DFT results

Compound; Space group; Theory; Remark; B/G; Speed of longitudinal sound waves [km s⁻¹]; S-wave velocity V_S [km s⁻¹]; Debye sound velocity v_D [km s⁻¹]; Debye temperature [K]; κ_min [W/(m K)]
YNiRhGe2; P4/nmm; r²SCAN; metallic, and in good metals electrons carry most of the heat; 2.02; 5.48; 2.99; 3.33; 390; 0.99
TiHfN; P3m1, trigonal; r²SCAN; metallic, and in good metals electrons carry most of the heat; 2.06; 5.49; 2.98; 3.33; 411; 1.1
PtPd2Rh2; Cmcm, orthorhombic; r²SCAN; metallic, and in good metals electrons carry most of the heat; 2.60; 5.01; 2.53; 2.83; 346; 0.94
layered lithium chromium oxide; R-3m, rhombohedral; r²SCAN+U; -; 1.59; 7.67; 4.48; 4.97; 719; 2.2
Al2PdZr6; P-62m, hexagonal; r²SCAN; metallic, and in good metals electrons carry most of the heat; 2.01; 5.43; 2.97; 3.31; 358; 0.83
Ga2ZnAgCa; I-4m2, tetragonal; r²SCAN; metallic, and in good metals electrons carry most of the heat; 2.54; 4.14; 2.11; 2.36; 260; 0.64
In2PtRhBa; P4/nmm, tetragonal; r²SCAN; metallic, and in good metals electrons carry most of the heat; 3.97; 3.46; 1.50; 1.70; 175; 0.43
IrCs3H6; Fm-3m, cubic; r²SCAN; -; 1.83; 2.78; 1.56; 1.74; 194; 0.46
CsLi2S3H3; P21/m, monoclinic; r²SCAN; -; 1.94; 3.19; 1.77; 1.97; 217; 0.51
BaCo8P4; I4/m; r²SCAN; metallic, and in good metals electrons carry most of the heat; 1.91; 6.03; 3.35; 3.73; 469; 1.3
SnGaPdSr; R3m, rhombohedral; r²SCAN; metallic, and in good metals electrons carry most of the heat; 2.17; 3.89; 2.08; 2.33; 237; 0.53
AlCu2BiS4; I-42m, tetragonal; r²SCAN; -; 8.72; 4.17; 1.31; 1.50; 161; 0.50
GaAlTeS; P3m1; r²SCAN+rVV10; -; 1.70; 3.56; 2.04; 2.27; 228; 0.48
IrRuBa2Si2; P-4m2, tetragonal; r²SCAN+rVV10; metallic, and in good metals electrons carry most of the heat; 1.52; 3.17; 1.87; 2.07; 204; 0.42
Ca3ZnO4; Cmmm; r²SCAN; -; 2.18; 7.09; 3.79; 4.23; 540; 1.5
Sc2Cu2Zn3; C2/m; r²SCAN; metallic, and in good metals electrons carry most of the heat; 2.28; 5.05; 2.66; 2.97; 353; 0.92